{"compound": "the gas-phase ion-pair formation e⁻ + RuH(CO) → RuH⁻ + CO⁺ + e⁻", "method": "PBE0-D3(BJ)//ωB97X-D3(BJ)", "remark": "not checked against measurements", "minimum energy thermochemically required for the reaction at 0 K [eV]": 15.64}
{"compound": "bare tungsten(110)", "system": "reaction Ru(tmm)(CO)3 → Ru(tmm)(CO)3* (between the inhibitors; Ru(tmm)(CO)3 = tricarbonyl(trimethylenemethane)ruthenium) at a full inhibitor layer of (dimethylamino)trimethylsilane (bound by SiMe3(NMe2) → SiC5H14N* + ½ H2; 2.0 per nm²), 1.48 nm² cell", "method": "r²SCAN+rVV10", "remark": "not checked against measurements", "adsorbed-product state energy with respect to the isolated reactants [eV]": -2.49}
{"compound": "a-InGaZnO4", "system": "O atom (bonded to 1 In, 2 Ga and 1 Zn; 3.79 Å from the defect) at interstitial H (charge -1; as H on metal; nearest metals Zn at 1.7 Å, Ga at 1.7 Å, Zn at 2.7 Å, Ga at 3.2 Å and Ga at 3.2 Å)", "method": "HSE06 on r²SCAN geometries", "remark": "such values missed their lab check; a learned potential made the glass; usually not the lowest form at this charge", "¹⁷O C_Q [MHz]": 2.95}
{"compound": "SiOC(CH3)(CHC(CH3)(O))(ads) on Ir(211)", "method": "rev-vdW-DF2", "remark": "this method missed its lab check", "E_form using CH4, H2O, SiH4 and H2 gases as references [eV]": 0.51}
{"compound": "gaseous WOCl4", "system": "10 Pa in 100 Pa of N2", "method": "CCSD(T)//PBE0-D3(BJ)", "remark": "not checked against measurements", "log₁₀ of the equilibrium monomer fraction on a formula-unit basis at 100 °C": 0.0, "log₁₀ of the equilibrium monomer fraction on a formula-unit basis at 200 °C": 0.0, "log₁₀ of the equilibrium monomer fraction on a formula-unit basis at 300 °C": 0.0, "log₁₀ of the equilibrium monomer fraction on a formula-unit basis at 400 °C": 0.0}
{"compound": "bare ruthenium(0001)", "system": "reaction HfCl4 → HfCl3* + Cl* at a full inhibitor layer of 1-hexyne (bound by BuCCH → C6H9* + ½ H2; 6.3 per nm²), 1.57 nm² cell, gas at 10 Pa", "method": "transition-state theory on optB88-vdW//r²SCAN+rVV10", "remark": "not checked against measurements; from a constrained structure, not a true saddle; the inhibitors move aside, over an unknown barrier; with estimated vibrations", "kB T² d ln k/dT for the reaction from the adsorbed state at 250 °C [eV]": 6.49, "log10 of the forward rate constant from the adsorbed state (s⁻¹) at 250 °C": -50.5, "log10 of the reactive sticking coefficient at 250 °C": -63.7}
{"compound": "rock-salt TaC", "system": "Sb_Ta defect", "method": "r²SCAN", "remark": "not checked against measurements", "trace of the relaxation volume tensor [Å^3]": 5.3, "rate of change of formation energy with (001) in-plane biaxial tensile strain [meV/%]": -181, "dE_f/dε (uniaxial stress ∥ [100], tensile ε > 0) [meV/%]": -77}
{"compound": "(111)-oriented Si slab terminated with one H per top atom and then given 2.6 Cl-for-H substitutions per nm²", "system": "recoil ejection of SiCl from the surface, kick along the outward normal to the group SiCl as a whole, which has 3 Si-Si bonds to the surface and whose Si lies 2.08 Å below the highest atom, 1.15 nm² cell at 0 K, one trajectory after a recoil of 9.603 eV", "method": "r²SCAN molecular dynamics", "restoring force on the SiCl group at t = 124.17 fs [eV/Å]": 0.24}
{"compound": "neutral Pd atom interacting with a neutral Hf atom in vacuum", "system": "lowest electronic state found, spin-unrestricted", "method": "scalar-relativistic r²SCAN", "remark": "spin-contaminated, so the true ground state's may differ", "difference between the numbers of majority- and minority-spin electrons at 0.4 Å": 0.00}
{"compound": "dissociation of adsorbed SiF3I into SiF3* and I* on Si-terminated t-MoSi2(112) (tetragonal)", "method": "rev-vdW-DF2", "silicon-iodine distance in the activated complex (bond being broken) [Å]": 2.54, "TS imaginary mode frequency with a frozen slab (absolute value) [cm⁻¹]": 75, "transition-state net Bader charge of the adsorbate [e]": -0.26, "zero-point energy correction to the forward activation energy [eV]": -0.02}
{"compound": "hydrogenated amorphous silicon carbon nitride (SiCN:H) with 39 at.% H (model composition Si36N22C28H54)", "system": "one HF molecule, at one cell's lowest site, centred 1.89 Å from the nearest atom of the undisturbed glass, closest contact H to N 1.34 Å, at rest", "method": "r²SCAN+rVV10", "remark": "the glass is a bond-switching model; for the intact gas, which may also react with the glass", "harmonic wavenumber ν̃ of the highest-frequency guest mode in a rigid glass matrix [cm⁻¹]": 1300, "guest harm. vib. freq. (2nd highest, glass fixed) [cm⁻¹]": 1290, "ω_harm of the guest (3rd highest mode, fixed host) [cm⁻¹]": 1250, "4th largest harmonic wavenumber of the guest species with the host immobilized [cm⁻¹]": 360, "5th largest harmonic wavenumber of the guest species with the host immobilized [cm⁻¹]": 180, "6th largest harmonic wavenumber of the guest species with the host immobilized [cm⁻¹]": 110}
{"compound": "CoSi2", "space_group": "Fm-3m", "system": "interstitial Na", "method": "r²SCAN", "remark": "not checked against measurements", "solution energy of Na relative to bulk Na [eV]": 3.03}
{"compound": "copper at the Σ13 (510)[001] symmetric tilt boundary of body-centered cubic Mo", "system": "one solute atom per 0.76 nm²", "method": "PBEsol", "remark": "only its sign in r2SCAN was checked against measurements", "effect of solute on work of separation, per solute atom, Rice-Wang (positive = cohesion-enhancing, negative = embrittling), ground-state solute site on either fracture surface [eV]": -0.82}
{"compound": "second transition state in the aqueous cleavage of the Ge-F bond of Ge(OH)3-F by OH⁻", "system": "3 further explicit waters, etchant at 1 mol/L, associative path; at this point: Ge-F breaks", "method": "ωB97M-V/SMD//B3LYP-D4", "WBI of the Ge–F bond to the leaving group": 0.17, "IAO partial charge of the central Ge [e]": 1.74, "leaving-fluorine IAO charge [e]": -0.68}
{"compound": "diffusion of subsurface H toward the Pt(111) surface", "system": "the most weakly bound atom of an adsorbed layer of 14.8 H atoms/nm² (7 per cell), with the others left on the surface, from its most stable site up to 2.15 Å deep to that on the surface, no tunneling", "method": "r²SCAN+rVV10 + harmonic transition-state theory on rescaled rev-vdW-DF2 geometries and vibrations", "remark": "not checked against measurements", "log₁₀(k/s⁻¹) at 200 °C": 9.8, "log₁₀(k/s⁻¹) at 300 °C": 10.3, "log₁₀(k/s⁻¹) at 400 °C": 10.7}
{"compound": "2H-WSe2", "space_group": "P6_3/mmc", "system": "H_i-P_Se pair, 2H polytype, at the measured lattice, charge 0, C3v symmetry, local vibrational mode: the highest of 4, mainly a stretch of P-H", "method": "r²SCAN", "harmonic frequency shift on replacing the defect's hydrogen with deuterium [cm⁻¹]": -688.3, "ν(H)/ν(D) (harmonic, H → D at the defect)": 1.392}